Calculated properties

- gaseous PdCpH, name: (cyclopentadienyl)hydridopalladium: r2SCAN-D4//ωB97X-D3(BJ) (remark: not checked against measurements; lacks the spin-orbit correction) negative-ion vertical detachment energy 2.02 eV
- gaseous VCl3(SMe), name: trichloro(methanethiolato)vanadium: CCSD(T)//ωB97X-D3(BJ) (remark: not checked against measurements; spin-contaminated) negative-ion vertical detachment energy 4.00 eV